First-principles data

| Crystal | System | Theory | Length of the breaking Co-Cl bond in the transition state [Å] | Absolute value of the transition-state imaginary frequency, frozen slab [cm^-1] | net Bader charge of the adsorbate at the transition state [e] | E$_{ZPE}$(TS) − E$_{ZPE}$(IS) [eV] |
|---|---|---|---|---|---|---|
| transfer of one chlorine atom from CoCl$_2$* to the surface, leaving CoCl*, on Al/Co-terminated CoAl(110) at an initial coverage of 14.3 Al* per nm² | periodic surface cell of 0.91 square nanometres | rev-vdW-DF2 | 4.51 | 15 | -3.47 | -0.01 |